Nb2CSi (space group No. 194) by PET-OMAD-S (machine-learned potential) (remark: without LO-TO splitting) -> top optical phonon 612 cm⁻¹
CoZnSi (space group No. 11) by DFT (PBEsol) -> energy of formation -0.3 eV per atom
La2Co3Ni (space group No. 166) by DFT (PBEsol) -> volume 15 Å³ per atom
GaAl5PAs5 (space group No. 156), -1.2% biaxial strain in the (0001) plane by hybrid DFT (HSE06) -> calculated smallest direct gap 2.320 eV
YNiHgGe2 (space group I-4m2), +2.25% biaxial strain in the (001) plane by MACE-MPA-0 (machine-learned potential) -> volume 20 Å³ per atom
BaZn2MgSi2O8 (space group No. 147) by hybrid DFT (HSE06) -> calculated band gap 5.6 eV
SrIrF6 (space group No. 148) by DFT (r2SCAN) (remark: doubtful: it relaxed to a cell whose proportions differ from the given one's by over 8%) -> shear modulus (Hill average) 5.74 GPa, Young's modulus (Hill average) 15.05 GPa, elastic constant C11 17.42 GPa, elastic constant C12 6.65 GPa, elastic constant C13 11.68 GPa, elastic constant C33 34.54 GPa
Tl2ThSnS4 (space group P2/m) by DFT (PBEsol) -> volume 27 Å³ per atom
N2H8AtCl (space group No. 216), at 6 GPa by DFT (PBEsol) (remark: doubtful: two programs disagree under PBEsol; without LO-TO splitting) -> top optical phonon 3086 cm⁻¹
AuGaSe2 (space group No. 115) by SevenNet-l3i5 (machine-learned potential) (remark: without LO-TO splitting) -> top optical phonon 194 cm⁻¹
Ag2Ga2SeSTe2 (space group No. 5), +1% biaxial strain in the (001) plane, other dimensions held by DFT (r2SCAN) -> lowest optical phonon at the zone centre (negative if imaginary) 24.89 cm⁻¹
Hf2TaTiN2 (space group No. 38), on the lattice of Hf2ZrTiN2 by hybrid DFT (HSE06) -> calculated band gap 0.0 eV
Sr2HfTe4 (space group Pbam) by DFT (r2SCAN) -> energy of formation -1.5 eV per atom
In2CCl2 (space group No. 164) by DFT (r2SCAN) -> calculated band gap 0.2 eV
TaNbMo6 (space group Amm2) by DFT (PBEsol) -> elastic Debye temperature 434.2 K
Mo8CuAg (space group No. 2) by r²SCAN+SOC -> density of states within about 0.4 eV of the Fermi level 0.847 states/eV per atom